We ran HSE06 ΔSCF on r2SCAN+rVV10 geometries on an F atom (in C4HF6; bonded to C, and to Hf of the surface) of reacted hexafluorobutadiene (turned into C4HF6 (with H from the slab, on Hf and O)) on hydroxyl-covered monoclinic HfO2(001) with a bridging OH density of 7.6 × 10¹⁴ cm⁻² (θ = 0.95 nm⁻²) (remark: not checked against measurements; other products may be lower) and found that its core-level F 1s binding-energy shift relative to F bonded to C in gaseous C4F6, F-C 1.35 Å is -1.67 eV.